When NaPr2(SO4)2F3 (space group C2/c) is calculated with r2SCAN, the C11 is 142 GPa, the C12 is 47.9 GPa, the C13 is 67.6 GPa, the C22 is 173 GPa, the C23 is 70.0 GPa and the C33 is 152 GPa. When AgZnMn4Se8 (space group F-43m) is calculated with r2SCAN, the C11 is 79.1 GPa, the C12 is 60.5 GPa and the C44 is 28.5 GPa. We ran r²SCAN+rVV10 on Y2Bi2O (space group C2/m) and found that its C44 is 42.5 GPa, its C55 is 21.1 GPa, its C66 is 35.4 GPa, its C15 is -3.6 GPa, its C25 is -15.6 GPa and its C35 is -3.8 GPa. When InSCl (space group P2_1/c) is calculated with r²SCAN+rVV10, the C44 is 22.1 GPa, the C55 is 10.9 GPa, the C66 is 12.3 GPa, the C15 is 0.0 GPa, the C25 is -8.6 GPa and the C35 is -10.7 GPa. We ran r2SCAN on SrMg11Pd (space group C2/m) and found that its C44 is 36.5 GPa, its C55 is 19.7 GPa, its C66 is 11.2 GPa, its C15 is 3.8 GPa, its C25 is -6.3 GPa and its C35 is -0.9 GPa. When ErPdPb (space group P-62m) is calculated with r2SCAN, the C11 is 154 GPa, the C12 is 67.4 GPa, the C13 is 77.2 GPa, the C33 is 115 GPa and the C44 is 53.6 GPa. We ran r2SCAN on KNaV2O6 (space group C2/c) and found that its C44 is 16.7 GPa, its C55 is 19.3 GPa, its C66 is 28.0 GPa, its C15 is 0.1 GPa, its C25 is -2.3 GPa and its C35 is 7.0 GPa. When MgSO3·6H2O (space group R3) is calculated with r²SCAN+rVV10, the C15 is 3.6 GPa. When Sc4Co2Sn5 (space group P2/m) is calculated with r2SCAN, the C46 is 1.9 GPa. When Ti2MoGa (space group P4/mmm) is calculated with r2SCAN, the C11 is 249 GPa, the C12 is 116 GPa, the C13 is 100 GPa, the C33 is 229 GPa, the C44 is 53.9 GPa and the C66 is 66.4 GPa. When Ti2Pt2InAl (space group P-6m2) is calculated with r2SCAN, the C11 is 283 GPa, the C12 is 161 GPa, the C13 is 92.4 GPa, the C33 is 212 GPa and the C44 is 34.4 GPa. When ordered Mg0.5Zn0.5S (space group R3m) is calculated with r2SCAN, the C11 is 111 GPa, the C12 is 48.9 GPa, the C13 is 41.9 GPa, the C33 is 122 GPa, the C44 is 21.6 GPa and the C14 is -10.2 GPa. We ran r2SCAN on Mg5Rh6In (space group Immm) and found that its C44 is 83.4 GPa, its C55 is 53.1 GPa and its C66 is 83.4 GPa. When Co(VO)2(PO4)2·4H2O (space group P-1) is calculated with r²SCAN+U, the C45 is 1.6 GPa, the C46 is 0.6 GPa and the C56 is 0.6 GPa. We ran r2SCAN on Zn3Ga2Cr12S24 (space group I-4m2) and found that its C11 is 152 GPa, its C12 is 45.4 GPa, its C13 is 62.4 GPa, its C33 is 130 GPa, its C44 is 49.8 GPa and its C66 is 34.6 GPa. When YCoC2 (space group Amm2) is calculated with r2SCAN, the C11 is 233 GPa, the C12 is 81.2 GPa, the C13 is 97.9 GPa, the C22 is 410 GPa, the C23 is 174 GPa and the C33 is 339 GPa. When Co2P2O7 (space group P-1) is calculated with r²SCAN+U, the C24 is -2.9 GPa, the C25 is 14.3 GPa, the C26 is 23.8 GPa, the C34 is 21.7 GPa, the C35 is 18.9 GPa and the C36 is 10.2 GPa. We ran r2SCAN on Ca2Pd3Ga4Ge (space group P-4m2) and found that its C11 is 103 GPa, its C12 is 62.1 GPa, its C13 is 82.6 GPa, its C33 is 130 GPa, its C44 is -0.1 GPa and its C66 is 20.0 GPa. We ran r2SCAN on MgSe2O7 (space group P-1) and found that its C24 is -0.4 GPa, its C25 is 2.8 GPa, its C26 is -12.2 GPa, its C34 is -2.4 GPa, its C35 is -4.9 GPa and its C36 is -10.8 GPa. We ran r²SCAN+rVV10 on BiPdTe (space group P2_13) and found that its C11 is 137 GPa, its C12 is 59.6 GPa and its C44 is 27.4 GPa. We ran r2SCAN on KNd2NbO6 (space group C2/m) and found that its C44 is 48.8 GPa, its C55 is 44.4 GPa, its C66 is 38.6 GPa, its C15 is 7.1 GPa, its C25 is -3.4 GPa and its C35 is 3.3 GPa. When Ga2Al2Sb2O9 (space group Pbam) is calculated with r2SCAN, the C44 is 83.8 GPa, the C55 is 61.8 GPa and the C66 is 90.0 GPa. When Au3O2(CO3)2 (space group P2_1/c) is calculated with r2SCAN, the C11 is 58.3 GPa, the C12 is 41.9 GPa, the C13 is 58.2 GPa, the C22 is 92.9 GPa, the C23 is 49.5 GPa and the C33 is 95.0 GPa. When monoclinic RDP (space group P2_1/c) is calculated with r2SCAN, the C46 is -1.8 GPa.